First-principles data

Within r2SCAN+rVV10, SiH2(NHtBu)2 adsorbed on hydroxylated monoclinic ZrO2(-111), with 4.5 bridging OH per nm² (molecular adsorption, coverage 0.75 nm⁻²) (remark: a bond of the surface opens) is found to have a d_min(N_ads-Zr_surf) of 2.52 Å, a d_min(H_ads-Zr_surf) of 2.15 Å, a d_min(Si_ads-O_surf) of 1.71 Å, a min. d(H···N), H-bond with surface O-H as the donor of 1.97 Å, a largest Si-H bond length change, adsorbed minus free molecule of 0.132 Å and a largest Si-N bond length change, adsorbed minus free molecule of 0.079 Å.